We ran r²SCAN on K₂TcBr₂F₄ in C2/m and found that its separation of the two highest valence bands in the VBM spin channel is 0.19 eV.
We ran r²SCAN on La₃Zn₂Si₄ in C2/m and found that its 5d orbital population per La atom (occupied states) is 2.4, its centroid of the occupied La 5d PDOS (EF = 0) is -2.12 eV, its 4f orbital population per La atom (occupied states) is 0.1, its centroid of the occupied La 4f PDOS (EF = 0) is -1.93 eV, its 3d orbital population per Zn atom (occupied states) is 9.9 and its centroid of the occupied Zn 3d PDOS (EF = 0) is -7.78 eV.
We ran r²SCAN on Cr₂Rh₂N in R3̄m and found that its formation energy per atom is -0.30 eV atom⁻¹.
When Sr₂CuAu₃Al₄ in P4̄m2 is calculated with r²SCAN, the density is 7.50 g/cm^3.
When HoIrSn in P6̄2m is calculated with r²SCAN, the L* is 72, the CIE a* is 0.00, the b* value is -5 and the C* is 5.
When NiCu in I4₁/amd is calculated with r²SCAN, the elastic modulus c11 is 238 GPa, the elastic modulus c12 is 163 GPa, the elastic modulus c13 is 163 GPa, the elastic modulus c33 is 241 GPa, the elastic modulus c44 is 119 GPa and the elastic modulus c66 is 108 GPa.
We ran r²SCAN+rVV10 on Ba₂₀As₁₁ in P1̄ and found that its hull distance is 54 meV atom⁻¹, its cohesive energy is 3.69 eV atom⁻¹ and its density is 4.56 g/cm^3.
We ran r²SCAN on Sr₃Th₂NpN₆ in C2/m and found that its net magnetic moment μ is 0.25 μ_B/atom.
We ran r²SCAN on La₃Ge₅ in Cmcm and found that its 4p orbital population per Ge atom (occupied states) is 2.6 and its centroid of the occupied Ge 4p PDOS (EF = 0) is -3.07 eV.
When CuPtCl6 in C2/m is calculated with r²SCAN+rVV10 shifted to the HSE06 gap, the computed optical absorption onset relative to Eg is 0.05 eV, the direct absorption onset at α = 10 μm⁻¹ is 2.29 eV, the optical absorption coefficient for vertical transitions at a wavelength of 589 nm is 0.25 per μm and the ideal solar conversion efficiency of a 0.5 micron thick PV cell without phonon-assisted absorption is 18.7 %.
When Sb2Se in P21/m is calculated with r²SCAN+rVV10, the formation energy per atom is -0.09 eV atom⁻¹.
We ran r²SCAN on PtAu₂Sn₂Ge₂ in C2/m and found that its Im ε_inter at ħω = 0.5 eV is 62, its Im ε_inter at ħω = 0.75 eV is 50, its Im ε_inter at ħω = 1 eV is 48, its Im ε_inter at ħω = 1.25 eV is 42, its Im ε_inter at ħω = 1.5 eV is 35 and its Im ε_inter at ħω = 2 eV is 23.